compound & case & theory & remark & result \\
\hline
melt-quenched amorphous Si4N2O5 & Fe_Si center, site-to-site average & HSE06 & this method failed its lab check in oxides; a learned potential made the glass; HSE06 spreads holes too much in silica & effective correlation energy U (charge -1) 3.37 eV \\
melt-quenched amorphous LaAlO3 & Cu_i center, site-to-site average & HSE06 & this method failed its lab check; a learned potential made the glass & effective correlation energy U (charge +2) 1.48 eV; effective correlation energy U (charge +1) 2.61 eV; effective correlation energy U (charge 0) -0.50 eV \\